| Crystal | Symmetry | Case | Functional | Remark | Result |
|---|---|---|---|---|---|
| bare (110)-oriented GaAs substrate | - | etch step *AsH2 + *AsH → *As + AsH3(g) (AsH3 forming from AsH2 and a neighbouring AsH; once the site has reacted with 3 HCl), 1.35 nm² supercell | r2SCAN+rVV10 | the initial surface may have a lower form; the product's form varies between like surfaces | ZPE correction to the reaction energy, separated products -0.06 eV |
| reaction SiH2I2* → SiHI2* + H* on Si-terminated C54-TiSi2(111) precovered with 3.9 (Cp) per nm² | - | 1.82 nm² surface supercell | RPBE//rev-vdW-DF2 | an adsorbed state may be short-lived; it may split as it lands; the layer has a lower arrangement that the search missed; the layer rearranges into a higher form than its reference, and a lower one may exist; only an estimate, as no saddle converged; the reactant is unbound in this method, so this means little | energy barrier for the surface reaction from the adsorbed initial state 2.11 eV |
| tantalum metal (Ta) | P42/mnm | interstitial H (H_i) diffusion, tunnelling ignored, direction of most rapid transport, little anisotropy, exposed to 1 bar of H2 gas, dilute limit assumed, formation of compounds disregarded | RPBE + harmonic transition-state theory on rescaled r2SCAN geometries and vibrations | the same calculation in r2SCAN missed its lab check on activation energies; beyond the dilute limit, so only a formal value | log10 permeability in atoms/(m·s) at 100 °C 17.8; log10 permeability in atoms/(m·s) at 400 °C 18.2 |
| In2O3 in the amorphous phase | - | O atom (neighbours In at 2.13 Å (which has 6 O), In at 2.19 Å (6 O), In at 2.25 Å (6 O), In at 2.28 Å (6 O)), quenched structure 7, no defects, broadening of 1 eV, energy axis shifted so the ZnO peak matches experiment | LAK with a full core hole on r2SCAN geometries | such values missed their lab check; a learned potential made the glass | oxygen K-edge XAS onset (0.25 Mb cross-section threshold) 531.43 eV; spectral centroid Ec of the oxygen K-edge absorption in the range 528 to 548 eV 538.13 eV; O K-edge NEXAFS peak position (1st of 2) 533.3 eV; photon energy of O K-edge absorption peak 2 of 2 537.9 eV |
| NiAl bicrystal (CsCl structure type) with Al atoms replaced by Ru at its Σ9 (221)[1-10] symmetric tilt boundary | - | 1.35 solute atoms/nm² | GGA-PBEsol | not checked against measurements; a lower structure may exist | E_seg (best site, relative to the matching site in bulk NiAl, negative if bound) -0.80 eV |
| perovskite superlattice with SrTiO3 and BaZrO3 layered parallel to the (111) plane | - | layers alternately 1 and 1 cation planes thick, unstressed cell, SG I-4 | r2SCAN+rVV10 | not checked against measurements; its symmetry isn't settled | average Sr bond length 2.829 Å; minimum bond length around Sr 2.711 Å; Sr-site ECoN 11.2; greatest distance of any Sr atom from its ideal site 0.00 Å; average Ba bond length 2.856 Å; minimum bond length around Ba 2.786 Å |
| hydroxylated α-cristobalite SiO2(101) (single silanols, 4.9 OH/nm²) | - | band of the bend of OH bonded to Si (mixed with the Si-O stretch of OH bonded to Si; one mode per cell) at the reacting site before the step O-HfCl3* + H2Se → O-HfCl2(SeH)* + HCl (earlier: HfCl4 binds at O-H and loses Cl as HCl), 1.6 nm² supercell | r2SCAN+rVV10 | such values missed their lab check in r2SCAN+rVV10 | ω_harm 911 cm-1 |
| amorphous gallium-zinc oxide (5:1 Ga:Zn) | - | O atom (bonded to 3 Ga; 3.94 Å from the defect) at an O vacancy holding one H (charge -1; as H on metal; the missing O was bonded to 3 Ga; nearest metals Ga at 1.6 Å, Ga at 1.7 Å, Ga at 2.2 Å, Ga at 3.2 Å and Ga at 3.3 Å) | r²SCAN | not checked against measurements; a learned potential made the glass; metals trap two of the electrons; without the cell's charged background, about 0.2 eV higher per unit of positive charge; with the core hole its sign may differ | initial-state oxygen 1s core-electron binding energy minus its mean value in the film without defects 0.03 eV; initial-state O 1s core-level binding energy shift relative to the same atom in the defect-free structure -0.03 eV |
| cubic yttrium(III) oxide | - | Cl substitutional on O, spin magnetic moments of 1 and 2 μB in charge states 0 and -1, respectively | r²SCAN | this method missed its lab check | E(−1/0) - E_VBM 4.37 eV; E_CBM - E(−1/0) 0.30 eV |
| clean Ru(0001) | - | band of the Si-Cl stretch of Cl bonded to Si (mixed with the symmetric Ru-Si stretch of Si bonded to Cl and three Ru; one mode per cell) at the reacting site before the step SiH2Cl* → SiH2* + Cl* (earlier: SiH2Cl2 dissociates at its bond to Cl), 1.0 nm² supercell | GGA-PBEsol | two H had left the Si atom beforehand, which the equation doesn't show | mean internuclear distance r of the bonds taking part in the stretch 2.045 Å |
| m-hafnium dioxide | - | Nb substitutional on Hf next to a N substitutional on O, charge +1, spin 1/2, on the O site with 3 Hf at a mean 2.08 Å, about C1 symmetry, nucleus: N with 1 Nb at 2.01 Å and 2 Hf at 2.17 to 2.23 Å, part of the defect and with the most spin | r2SCAN on HSE06 geometries | this charge is never the stable one | ¹⁴N NQCC 5.96 MHz; N↑ − N↓ in the atom's Voronoi cell 0.808 electrons |
| Ag/Pt(100) (single adatom) | - | - | transition-state theory on PBEsol with r2SCAN+rVV10's prefactor | the same calculation in r2SCAN+rVV10 missed its lab check on barriers | Γ_hop per path in the easiest direction at 25 °C 200 s⁻¹; Γ_hop per path in the easiest direction at 100 °C 21000 s⁻¹; Γ_hop per path in the easiest direction at 250 °C 4.4e+06 s⁻¹; Γ_hop per path in the easiest direction at 400 °C 8.3e+07 s⁻¹ |
| amorphous indium-gallium oxide (2:1 In:Ga) | - | O atom (bonded to 2 In and 1 Ga; 3.21 Å from the defect) at an O vacancy holding one H (charge -1; as H on metal; the missing O was bonded to 1 In and 2 Ga; nearest metals Ga at 1.7 Å, Ga at 1.9 Å, In at 1.9 Å, In at 3.2 Å and In at 3.3 Å) | r²SCAN | such values missed their lab check; a learned potential made the glass; it may ionize in a larger cell; metals trap two of the electrons, and in HSE06 such forms are almost never as stable as charge +1 | ¹⁷O quadrupole coupling constant (C_Q) 4.85 MHz; electric field gradient asymmetry parameter 0.50 |
| α-aluminium oxide | R-3c | Zr substitutional on Al next to a Si substitutional on Al, charge -1, spin 1/2, about C1 symmetry, nucleus: Zr with 6 O at 2.10 to 2.23 Å, part of the defect and with the most spin | r2SCAN on HSE06 geometries | this charge is never the stable one | N↑ − N↓ in the atom's Voronoi cell 0.615 electrons |
| c-silicon | - | F in an interstitial position next to Zn on a lattice site, ground-state configuration in each charge state | r²SCAN | - | relaxation volume of the defect with charge -1, electron chemical potential at the VBM 14.6 Å³; trace of the relaxation volume tensor for q = -1, EF at the CBM 17.4 Å³; min. slope of formation energy vs. (001) biaxial tensile strain across orientational variants of the defect, q = -1, EF = VBM -121 meV/%; upper bound over defect orientations of the formation energy change per unit tensile biaxial strain in the (001) plane, charge -1, Fermi level at VBM -107 meV/%; rate of change of the formation energy with uniaxial-stress tensile strain along [110], q = -1, Fermi energy at the valence band edge, lowest value over orientations -96 meV/%; max. dE_f/dε over orientations (uniaxial stress ∥ [110], tensile ε > 0, q = -1, EF = E_VBM) -19 meV/% |
| GeO2 glass | - | one Ar atom, at one cell's bottleneck, in a ring of 7 Ge and 7 O atoms, centred 2.36 Å from the nearest atom of the undisturbed glass, closest contact Ar to O 2.77 Å | r2SCAN+rVV10 | a learned potential made the glass | site-to-site jump distance across the barrier 6.0 Å; maximum net host-atom displacement Δr_max for the jump 0.1 Å; diffusion barrier of that individual hop from its less stable site, with coarser settings 0.70 eV; saddle-point energy of that single hop relative to its lower-energy endpoint (lower-precision settings) 0.78 eV |
| clean Al(111) | - | ordered monolayer of the amine C18H39N (R-NH2 → RNH2*, R = octadecyl), 2-molecule cell, 4.15 molecules/nm² | optB88-vdW on rev-vdW-DF2 geometries | not checked against measurements; a thicker slab binds a little more weakly | per-molecule reaction energy ΔEr (from the uncoated surface and gaseous reactant, ΔEr < 0 favorable) -2.73 eV |
| reaction Ru(C6H6)(chd)* → Ru(cyclo[CCHCHCHCHCH])(chd)* + H* on Al-terminated RuAl(100) precovered with 16.1 H per nm² | - | 1.61 nm² cell, chd: 1,3-cyclohexadiene | harmonic transition-state theory on optB88-vdW//rev-vdW-DF2 | the same calculation in rev-vdW-DF2 missed its lab check on clean surfaces' barriers; the barrier may be too high, as the path starts above the reactants' lowest state; any barrier to entering the layer is left out; may be too fast, as any rise to the separated fragments isn't counted | log₁₀ of the reaction probability per gas-surface collision at 300 °C, without blocking by the layer -0.6 |
| a-In–Ga–Zn–O with cation ratio In:Ga:Zn = 2:3:1 | - | O atom (bonded to 2 In and 1 Ga; 3.89 Å from the defect) at an O vacancy (charge +2; the missing O was bonded to 4 In; nearest metals In at 2.0 Å, In at 2.3 Å, In at 2.3 Å, In at 2.4 Å and Ga at 3.8 Å) | r²SCAN | not checked against measurements; a learned potential made the glass; includes a lasting rearrangement of the glass; without the cell's charged background, about 0.2 eV higher per unit of positive charge; with the core hole its sign may differ | initial-state oxygen 1s core-electron binding energy minus its mean value in the film without defects 0.01 eV; initial-state O 1s core-level binding energy shift relative to the same atom in the defect-free structure 0.19 eV |
| AlHCl2* → AlHCl* + Cl* on η2-CuAl(001) (Al/Cu-terminated, axis convention b < c < a) | - | - | rev-vdW-DF2 | this method missed its lab check | energy barrier for the surface reaction from the adsorbed initial state 0.41 eV; Ea,app (from the gas-phase reactant) -1.68 eV |
| aqueous cleavage of the Si-O bond of SiF3-OAl(OH)3⁻ (a cluster model of a silicate of Al) by water (helped by H3PO4) | - | 1 M etchant, 3 more waters treated explicitly, associative channel | PBE0-D3(BJ)/SMD//B3LYP-D4 | this method missed its lab check; the vibrations don't confirm a saddle; includes the metal's uptake of water; the metal may hold too few waters; forms with a further bridge, which can be much lower, were left out | Gibbs free energy at 25 °C of the fifth transition structure (breaking Si–O bond) referenced to the infinitely separated reactants 42.7 kJ/mol |
| reaction Al(CH3CH(CH2)CH3)3(g) + 1/2 [CoCl2]2(g) → Co(s) + Al(CH3CH(CH2)CH3)Cl2(g) + 2 CH3C(CH2)CH3(g) + H2(g) | - | - | optB88-vdW//rev-vdW-DF2 | this method missed its lab check, putting depositions too far uphill | E_elec(products) − E_elec(reactants) -1.45 eV; ΔG_rxn (200 °C, each gas at 1 bar) -3.41 eV; ΔG_rxn (300 °C, each gas at 1 bar) -3.76 eV; ΔG_rxn (400 °C, each gas at 1 bar) -4.11 eV |
| a-In–Ga–Zn–O with cation ratio In:Ga:Zn = 4:2:3 | - | In atom (with a share of the trapped electrons; neighbours O at 2.13, 2.23, 2.25 and 2.27 Å; nearest metal Zn at 2.78 Å; 1.54 Å from the defect) at an O vacancy with one H 2.2 Å away (charge -1; as H on metal; the missing O was bonded to 2 In and 2 Ga; the metals nearest to the vacant site are In at 1.5 Å, Zn at 1.7 Å, In at 2.3 Å, Ga at 2.8 Å and Ga at 3.7 Å) | r2SCAN ΔSCF | not checked against measurements; a learned potential made the glass; metals trap two of the electrons, and in HSE06 such forms are almost never as stable as charge +1; without the cell's charged background, about 0.2 eV higher per unit of positive charge | In 3d chemical shift in binding energy, referenced to the average of all In sites in the defect-free film 0.06 eV |
| amorphous In-Ga-Zn oxide (In:Ga:Zn = 1:1:2) | - | O atom (neighbours Ga at 1.87 Å (which has 4 O), Zn at 2.00 Å (4 O), In at 2.04 Å (4 O); 2.48 Å from the defect) at an O vacancy (charge +2; the missing O was bonded to 1 In, 1 Ga and 1 Zn; nearest metals In at 2.2 Å, Ga at 2.3 Å, Zn at 2.4 Å, Zn at 3.2 Å and Zn at 3.3 Å), 1 eV broadening, energy scale calibrated to ZnO's measured peak | r2SCAN with a full core hole | not checked against measurements; a learned potential made the glass | O K-edge absorption intensity at the top of peak 1 of 3 (as a cross section) 0.40 Mb; oxygen K-edge photoabsorption cross section at peak 2 of 3 1.05 Mb; absolute height of the 3rd of 3 oxygen K-edge absorption peaks 0.44 Mb |